DFT results

- CaPd4In2Sn (space group R-3m): HSE03 volume 18.6 Å³/atom
- Mg3Zn3S2Se4 (space group P3m1), pressure: 4 GPa: PET-OMat-S+D3(BJ) (machine-learned potential) volume 21.7 Å³/atom